First-principles data

RPBE ΔSCF on r²SCAN+rVV10 geometries gives a surface Co atom (bonded to 9 Co, and to O of the adsorbate; 0.1 Å above the adsorbate-free surface's top heavy atom; one of 4 alike) beside the adsorbed product of the step O2 → O* + O* (O2 dissociates at its O-O bond) on bare Co(0001) surface (coverage 1.19 per nm²) (remark: its calibration, in a metal, may not carry over; the product may have lower forms; about the mean of a spin-split line) a core-level Co 2p3/2 binding energy (from the Fermi level, calibrated to one measured line) of 778.34 eV.